DFT results

| compound | space group | case | functional | remark | result |
|---|---|---|---|---|---|
| TiSSe | P3m1, #156 | - | DFT (LDA) | - | DOS near E$_F$ (about ±0.2 eV) 0.270 states/eV per atom; mean carrier speed at the Fermi energy 3.708 10⁵ m/s |
| MoGaAs | I4mm | (100) surface, 6.6 Å film | DFT-PBEsol | - | DOS near E$_F$ (about ±0.2 eV) 0.772 states/eV per atom |
| CsZr$_2$As$_2$ | I4/mmm, #139 | (100) facet, 4.5 Å thick film | DFT-PBEsol | - | DOS near E$_F$ (about ±0.2 eV) 1.310 states/eV per atom |
| TiAu$_2$ | I4/mmm, #139 | - | DFT (LDA) | - | DOS near E$_F$ (about ±0.2 eV) 0.710 states/eV per atom; mean carrier speed at the Fermi energy 1.616 10⁵ m/s; maximum spin magnetic moment on a single atom 0.000 μB |
| Au5Ag | C2/m | (110) surface, 10.9 Å film | DFT-r2SCAN | - | DOS near E$_F$ (about ±0.2 eV) 0.281 states/eV per atom |
| HfTiGe2Si2 | F222 | - | DFT-PBE | - | DOS near E$_F$ (about ±0.2 eV) 0.340 states/eV per atom |
| Cd$_2$NF | R$\bar{3}$m, #166 | - | PBEsol+D3(BJ) | - | DOS near E$_F$ (about ±0.2 eV) 0.158 states/eV per atom; mean carrier speed at the Fermi energy 2.334 10⁵ m/s |
| HfTiSi$_2$ | P2$_1$/m, #11 | (010) facet, 5.5 Å thick film | DFT (LDA) | - | DOS near E$_F$ (about ±0.2 eV) 0.531 states/eV per atom |
| monoclinic niobium ditelluride | - | - | DFT-PBE | - | DOS near E$_F$ (about ±0.2 eV) 0.418 states/eV per atom |
| Al$_2$InGaTe$_3$Se | Immm, #71 | (010) facet, 8.8 Å thick film | DFT-r2SCAN | - | DOS near E$_F$ (about ±0.2 eV) 0.395 states/eV per atom |
| niobium | - | film with its surfaces parallel to the (110) planes, thickness ≈ 12 Å, Ag substituted for the outermost Nb | DFT-PBEsol | - | DOS near E$_F$ (about ±0.2 eV) 0.976 states/eV per atom |
| TaNbAsP | Imm2 | (100) surface, 8.3 Å film | DFT-PBE | - | DOS near E$_F$ (about ±0.2 eV) 0.646 states/eV per atom |
| TaN | P-62m | (10-10) surface, 6.0 Å film | DFT-PBE | - | DOS near E$_F$ (about ±0.2 eV) 0.560 states/eV per atom |
| NbMn | R-3m | - | revPBE | - | DOS near E$_F$ (about ±0.2 eV) 0.984 states/eV per atom; mean carrier speed at the Fermi energy 4.499 10⁵ m/s |
| Si$_2$CGe | R3m, #160 | (11$\bar{2}$0) facet, 6.8 Å thick film | DFT-PBE | - | DOS near E$_F$ (about ±0.2 eV) 0.290 states/eV per atom |
| potassium | Im$\bar{3}$m, #229 | (001) facet, 10.4 Å thick film | WC | doubtful: the k-mesh, or the interpolation on it, may be too coarse | DOS near E$_F$ (about ±0.2 eV) 1.075 states/eV per atom |
| HfZrNbN3 | Imm2 | (010) surface, 9.0 Å film | DFT-PBE | doubtful | DOS near E$_F$ (about ±0.2 eV) 0.401 states/eV per atom |
| CaBe$_2$Ge$_2$ | P4/nmm, #129 | (100) facet, 12.1 Å thick film | PBEsol+D3(BJ) | - | DOS near E$_F$ (about ±0.2 eV) 0.210 states/eV per atom |
| zirconium carbosulfide MAX phase | - | (11$\bar{2}$0) facet, 6.8 Å thick film | DFT-r2SCAN | - | DOS near E$_F$ (about ±0.2 eV) 0.502 states/eV per atom |
| rock-salt zirconium nitride | - | - | PW91 | - | DOS near E$_F$ (about ±0.2 eV) 0.327 states/eV per atom; mean carrier speed at the Fermi energy 10.34 10⁵ m/s |
| L10 NiFe | P4/mmm | (101) surface, 8.2 Å film | DFT-PBEsol | - | DOS near E$_F$ (about ±0.2 eV) 0.918 states/eV per atom; spin polarization around the Fermi energy -63.80 %; maximum spin magnetic moment on a single atom 2.834 μB |
| Ti$_2$Ag | I4/mmm, #139 | (110) facet, 16.1 Å thick film | DFT-PBE | - | DOS near E$_F$ (about ±0.2 eV) 1.187 states/eV per atom |
| HfTaSe$_4$ | P2/m, #10 | isolated sheet, 1 monolayer | DFT (LDA) | doubtful | DOS near E$_F$ (about ±0.2 eV) 0.358 states/eV per atom |
| SnGe$_3$ | R3m, #160 | - | DFT-PBE | - | DOS near E$_F$ (about ±0.2 eV) 0.061 states/eV per atom |